Calculated properties

PBE0-D3(BJ)/SMD//B3LYP-D4 predicts that the aqueous cleavage of the Si-N bond of Si(NHSiH3)3-NH2 (a cluster model of silicon nitride) by water (helped by H2PO4⁻) (3 further explicit waters, etchant at 1 mol/L, associative path) (remark: this method missed its lab check) has a complexation free energy at 25 °C (reactant complex minus separated reactants) of 5.9 kJ/mol, a free energy of TS1 (Si–O formation with H transfer) relative to the isolated reactants at 25 °C of 37.8 kJ/mol, a Gibbs free energy change for forming the intermediate adduct from the separated reactants at 25 °C of 4.4 kJ/mol and a relative free energy of the product complex (PC) at 25 °C, with the sum of the isolated reactants set to zero of -55.6 kJ/mol.
DFT (r2SCAN) gives a Ga atom (bonded to 5 O; 3.82 Å from the defect) at interstitial H (charge +1; as a hydroxyl; nearest metals Zn at 2.3 Å, In at 2.7 Å, In at 2.7 Å, In at 2.8 Å and Zn at 3.0 Å) in amorphous InGaZnO4 generated with a cooling rate of 3 K/ps (remark: such values missed their lab check; a learned potential made the glass) a NQCC C_Q for Ga-71 of -15.4 MHz and an electric field gradient asymmetry parameter of 0.30.